Simulation summary

tetragonal Au5KS4 (I4/m); HSEsol; E_f: -0.23 eV/atom
rhombohedral BrIPb (R-3); DFT (PBE); E_f: -0.79 eV/atom
orthorhombic Co6Ge3TaTi2 (Immm); DFT (r2SCAN); E_f: -0.42 eV/atom
Rb7Fe2F11 (C2/m); r2SCAN+U; E_f: -2.79 eV/atom
rhombohedral LaMn2O6Y (R3); r2SCAN+U; E_f: -2.98 eV/atom
hexagonal AsCoH2Th (P-6m2); r2SCAN+rVV10; E_f: -0.67 eV/atom
monoclinic CuFeO5P (C2/c); r2SCAN+rVV10; E_f: -1.81 eV/atom
monoclinic CuNNa2 (C2/c); hybrid DFT (HSE06); E_f: 0.06 eV/atom
tetragonal MgMn2O4; DFT (PBE); E_f: -1.97 eV/atom
monoclinic Cl5PbY (P21/c); r2SCAN+rVV10; E_f: -2.16 eV/atom
hexagonal Cl2Ge (P62); rev-vdW-DF2; E_f: -0.90 eV/atom
K3AgS2 (P42/mcm); HSEsol; E_f: -0.94 eV/atom
tetragonal NOsPU (P4/nmm); DFT (r2SCAN); E_f: -1.14 eV/atom
orthorhombic AlFeU (Cmcm); DFT (r2SCAN); E_f: -0.15 eV/atom [experiment: AlFeU (P-62m): formation enthalpy -74.1 kJ/mol (high-temperature calorimetry)]
orthorhombic C4FeY2 (Ibam); DFT (r2SCAN); E_f: -0.35 eV/atom
monoclinic Fr2KMnO4 (P21/m); r2SCAN+U; E_f: -1.77 eV/atom